formula & space group & theory & superconducting temperature at other mu star (0.10) [K] & superconducting temperature at other mu star (0.16) [K] \\
\hline
Sc$_{3}$NiPd$_{2}$ & P4/mmm & r²SCAN & 0.21 & 0.00 \\
Sc6Ru5Si & Cmmm & r²SCAN & 0.00 & 0.00 \\
YbMgGa$_{4}$ & P$\bar{6}$m2 & PBEsol with spin–orbit coupling & 0.00 & 0.00 \\
Heusler ScCu$_{2}$Al & - & r²SCAN & 0.00 & 0.00 \\
Ni4B3 & C2/c & GGA-PBEsol & 0.20 & 0.00 \\
Zr$_{2}$Ni$_{3}$P$_{3}$ & Pnma & GGA-PBEsol & 0.43 & 0.00 \\
La3NiPd2Sn3 & P-62m & PBEsol with spin–orbit coupling & 0.00 & 0.00 \\
Sr2Rh5B4 & Fmmm & r²SCAN & 8.7 & 4.1 \\
MgPdPt4Sb & P4/mmm & PBEsol with spin–orbit coupling & 0.00 & 0.00 \\
La$_{10}$Sn$_{4}$O$_{3}$ & I4/mmm & r²SCAN & 4.0 & 2.1 \\
Y$_{5}$Ge$_{3}$ & P6$_{3}$/mcm & r²SCAN & 0.00 & 0.00 \\
CaNiGa$_{2}$ & Cmcm & r²SCAN & 0.57 & 0.00 \\
Ti5CN4 & R-3m & r²SCAN & 11 & 5.5 \\
YAl$_{2}$Ge$_{2}$ & P$\bar{3}$m1 & r²SCAN & 0.15 & 0.00 \\
β-Sn & I4$_{1}$/amd & r²SCAN & 4.3 & 2.5 \\
rock-salt YS & Fm-3m & r²SCAN & 5.9 & 3.2 \\